First-principles data

SCAN run on rhombohedral ordered Sn0.25Si0.75 in R3m, No. 160, on the lattice of GeSi3 finished: mean density of states in a window of roughly ±0.2 eV centred on EF = 0.037 states/eV per atom
GGA-PBE run on hexagonal AgCuSi in P63/mmc, No. 194 finished: mean density of states in a window of roughly ±0.2 eV centred on EF = 0.311 states/eV per atom
WC run on hcp lanthanum metal in P63/mmc, No. 194, -0.75% biaxial strain in the (10-10) plane finished: mean density of states in a window of roughly ±0.2 eV centred on EF = 1.855 states/eV per atom
GGA-PBEsol run on tetragonal ZrVSi2 in P4/mmm, No. 123 finished: mean density of states in a window of roughly ±0.2 eV centred on EF = 0.753 states/eV per atom, mean carrier speed at the Fermi energy = 2.941 10⁵ m/s, Voigt–Reuss–Hill shear modulus = 36.39 GPa, isotropic Young's modulus in the Voigt–Reuss–Hill (VRH) scheme = 99.60 GPa, elastic stiffness c11 = 175.0 GPa, elastic stiffness c12 = 167.9 GPa